Simulation summary

According to PBEsol, Pb substituting for Ga in TiGa2F8 [C2/m] (1 in 6) has a total spin moment per cell of 1 μ_B and a maximum atom-resolved spin moment of 0.399 μ_B.
According to rVV10, a neutral native W interstitial (W_i) in W3MoS7Se [No. 6] (periodic cell with 24 atoms) (remark: doubtful) has a total spin moment per cell of 0.308 μ_B and a maximum atom-resolved spin moment of 0.079 μ_B.
At the r2SCAN level, substitutional Br on the S site (Br_S) (site 2 of 3) in Cu2CdSiS4 [No. 31] (site fraction 1/16) shows a total spin moment per cell of 1 μ_B and a maximum atom-resolved spin moment of 0.271 μ_B.
According to PBEsol, substitutional Ge on the Al site (Ge_Al) in CNAS (Ca3Al3Si2NbO14) (site fraction 1/6) has a total spin moment per cell of 1 μ_B and a maximum atom-resolved spin moment of 0.174 μ_B.
According to MVS, substitutional Sr on the K site (Sr_K) in CsK2ScP2O8 [No. 164] (site fraction 1/4) (remark: doubtful) has a total spin moment per cell of 1 μ_B.
According to r2SCANh, substitutional Br on the Se site (Br_Se) in HfPtS2Se2 [No. 164] (site fraction 1/8) (remark: doubtful) has a total spin moment per cell of 0.980 μ_B.
At the LDA level, substitutional S on the F site (S_F) (site 1 of 2) in Ba2CdSe2F2 [No. 115] (site fraction 1/8) shows a total spin moment per cell of 0.913 μ_B and a maximum atom-resolved spin moment of 0.237 μ_B.
At the LDA level, substitutional P on the C site (P_C) (next to 3 H) in H6NC2OCl [No. 11] (site fraction 1/8) shows a total spin moment per cell of 1 μ_B and a maximum atom-resolved spin moment of 0.456 μ_B.
At the PBEsol level, a neutral Ba-site vacancy (V_Ba) in Ba3AlN3 [No. 176] (periodic cell with 42 atoms) (remark: doubtful: the moment doesn't fit the electron count, so bands are partly filled on this k-mesh) shows a total spin moment per cell of 1.216 μ_B and a maximum atom-resolved spin moment of 0.225 μ_B.
According to TM, Sr substituting for Rb in Rb2K2CdP2 [R-3m] (1 in 8) (remark: doubtful: the moment doesn't fit the electron count, so bands are partly filled on this k-mesh) has a total spin moment per cell of 0.750 μ_B and a maximum atom-resolved spin moment of 0.034 μ_B.
At the PBEsol level, substitutional Ti on the Sc site (Ti_Sc) in Fr2RbScF6 [No. 225] (site fraction 1/4) shows a total spin moment per cell of 0.997 μ_B and a maximum atom-resolved spin moment of 0.885 μ_B.
According to rMS-RPBEl, substitutional F on the O site (F_O) in SrCa2TeO6 [No. 148] (site fraction 1/18) has a total spin moment per cell of 1 μ_B and a maximum atom-resolved spin moment of 0.221 μ_B.
At the EV93 level, substitutional Pd on the Fe site (Pd_Fe) in LiLa2FeO6 [No. 148] (site fraction 1/4) (remark: not the ground state) shows a total spin moment per cell of 10 μ_B and a maximum atom-resolved spin moment of 2.379 μ_B.
According to LDA, substitutional N on the O site (N_O) in AuO [No. 88] (site fraction 1/16) has a total spin moment per cell of 1 μ_B and a maximum atom-resolved spin moment of 0.251 μ_B.
According to PBEsol, substitutional Re on the In site (Re_In) in InGaZnO4 [No. 160] (site fraction 1/4) (remark: doubtful: the moment doesn't fit the electron count, so bands are partly filled on this k-mesh) has a total spin moment per cell of 2.614 μ_B and a maximum atom-resolved spin moment of 2.111 μ_B.
According to r2SCAN, substitutional N on the O site (N_O) (site 2 of 4) in Ba2MnO3 [No. 15] (site fraction 1/12) (remark: not the ground state) has a total spin moment per cell of 19 μ_B and a maximum atom-resolved spin moment of 4.001 μ_B.
At the PBEsol level, Te substituting for Bi in Sr3Bi2 [R-3] (16.7% Te) (remark: doubtful: two programs disagree under PBEsol) shows a total spin moment per cell of 0.971 μ_B.
According to vdW-DF-cx, substitutional Te on the Cl site (Te_Cl) (4-fold site) in KMgCl3 [No. 127] (site fraction 1/24) has a total spin moment per cell of 1 μ_B and a maximum atom-resolved spin moment of 0.778 μ_B.
At the rVV10 level, substitutional Zr on the Y site (Zr_Y) (next to 1 Cl) in Y2I2Cl [No. 12] (site fraction 1/12) shows a total spin moment per cell of 1 μ_B and a maximum atom-resolved spin moment of 0.428 μ_B.
At the PBEsol level, neutral interstitial H (H_i) in CuFe2S3 [No. 62] (periodic cell with 24 atoms) (remark: doubtful) shows a total spin moment per cell of 0.085 μ_B and a maximum atom-resolved spin moment of 0.728 μ_B.
At the r2SCAN+D3(BJ)-ATM level, substitutional C on the N site (C_N) (site 5 of 5) in Sc3In3Ga2N8 [No. 12] (site fraction 1/24) shows a total spin moment per cell of 1 μ_B and a maximum atom-resolved spin moment of 0.516 μ_B.
At the PBEsol level, a neutral Mg-site vacancy (V_Mg) (site 2 of 2) in MgBeSe2 [No. 8] (periodic cell with 48 atoms) shows a total spin moment per cell of 0.001 μ_B and a maximum atom-resolved spin moment of 0.144 μ_B.
According to r2SCAN, Ga substituting for Co in Sr2CoGe2O7 [P-421m] (1 in 4) (remark: doubtful: the moment doesn't fit the electron count, so bands are partly filled on this k-mesh) has a total spin moment per cell of 8.963 μ_B and a maximum atom-resolved spin moment of 2.535 μ_B.
According to HSEsol, neutral interstitial H (H_i) in ordered Hf0.5Ti0.5Br3 [No. 162] (periodic cell with 24 atoms) has a total spin moment per cell of 3 μ_B and a maximum atom-resolved spin moment of 1.492 μ_B.
At the revTPSS level, substitutional Sb on the Sn site (Sb_Sn) in tetragonal perovskite SnTiO3 (site fraction 1/8) shows a total spin moment per cell of 0.999 μ_B and a maximum atom-resolved spin moment of 0.137 μ_B.
At the r2SCAN level, Sr substituting for Cs in Cs2PtF6 [P-3m1] (16.7% Sr) shows a total spin moment per cell of 0.999 μ_B and a maximum atom-resolved spin moment of 0.224 μ_B.
According to PBEsol, substitutional Cl on the O site (Cl_O) (4-fold site) in Mg2BiAsO6 [No. 63] (site fraction 1/24) (remark: doubtful) has a total spin moment per cell of 0.481 μ_B and a maximum atom-resolved spin moment of 0.023 μ_B.
At the WC level, a neutral H vacancy (next to 1 S) in Cs2H2SSe [P1] (36-atom cell) shows a total spin moment per cell of 1 μ_B.
At the OFR2 level, a neutral native Pt interstitial (Pt_i) in BaIrPtO6 [No. 149] (periodic cell with 27 atoms) shows a total spin moment per cell of 5 μ_B and a maximum atom-resolved spin moment of 0.784 μ_B.
According to LDA, neutral antisite Ga on the As sublattice (Ga_As) in Ga4P2AsSb [No. 6] (periodic cell with 32 atoms) (remark: doubtful) has a total spin moment per cell of 0.006 μ_B.
At the v2-sregTM level, substitutional Re on the Ge site (Re_Ge) in Ag2GeS3 [No. 36] (25% Re doping) shows a total spin moment per cell of 0.993 μ_B and a maximum atom-resolved spin moment of 0.630 μ_B.
According to r2SCAN, a neutral I interstitial in KGeO6I [P312] (54-atom cell) (remark: doubtful: the moment doesn't fit the electron count, so bands are partly filled on this k-mesh) has a total spin moment per cell of 0.852 μ_B and a maximum atom-resolved spin moment of 0.059 μ_B.